[DFT (r2SCAN)] low-density amorphous InGaZnO4 (5.24 g/cm³), O atom (bonded to 1 Ga and 3 Zn; 3.78 Å from the defect) at interstitial H (charge +1; as a hydroxyl; nearest metals Zn at 2.5 Å, Zn at 2.6 Å, Zn at 2.6 Å, In at 2.7 Å and In at 3.2 Å) (remark: not checked against measurements; a learned potential made the glass; includes a lasting rearrangement of the glass; without the cell's charged background, about 0.2 eV higher per unit of positive charge; with the core hole its sign may differ): initial-state chemical shift of the O 1s binding energy from its mean in the defect-free film = -0.03 eV, O 1s binding energy shift without final-state effects, relative to the same atom in the absence of the defect = -0.04 eV